DFT results

Compound	Space group	System	Theory	Remark	Result
hexagonal Ni$_{24}$CrGe$_{11}$	P$\bar{6}$2m, hexagonal	-	MS-PBEl	-	average DOS within approximately ±0.4 eV of the Fermi level 0.609 states/eV per atom; DOS spin polarization near E$_{F}$ 5.31 %; highest spin magnetic moment among all atomic sites 2.984 Bohr magnetons
tetragonal Nb$_{2}$Ru$_{3}$Al	P4/mmm, tetragonal	neutral V$_{Ru}$ (8-fold site), 24-atom cell	DFT-PBEsol	-	average DOS within approximately ±0.4 eV of the Fermi level 0.543 states/eV per atom
tetragonal Ba$_{2}$Mg$_{4}$Sn$_{3}$Ge	P$\bar{4}$m2, tetragonal	-	HISS	-	average DOS within approximately ±0.4 eV of the Fermi level 0.221 states/eV per atom
cubic K$_{2}$TaSnO$_{6}$	Fm$\bar{3}$m, cubic	neutral O$_{i}$, 30-atom cell	DFT-HSE06	doubtful: the average over energy may be far from the value at the Fermi level itself, and can even change the other way	average DOS within approximately ±0.4 eV of the Fermi level 0.412 states/eV per atom